Calculated properties

compound & symmetry & method & remark & mixing enthalpy with respect to Imm2 PbCd$_2$S$_3$ and Imm2 PbCd$_2$Se$_3$ [meV/atom] \\
\hline
monoclinic PbCd$_2$Se$_2$S & No. 8 & PBEsol & doubtful: the cell and its end members may not have kept one structure & -0.352 \\